DFT results

Compound & Symmetry & System & Method & Remark & Result \\
\hline
BiSbSeTe2 & P1 & +2.25% shear strain between [100] and [001] & SevenNet-l3i5+D3(BJ) (machine-learned potential) & - & strain-induced change in total energy 1.386 meV per atom; shear stress component 0.640 GPa \\
bismuth iron oxide (BiFeO$_3$) & R3c & biaxially strained by +1% in the (0001) plane & PET-OMat-S (machine-learned potential) & not the ground state & strain-induced change in total energy 2.282 meV per atom; average of the two in-plane principal stresses (tension taken as positive) 2.820 GPa \\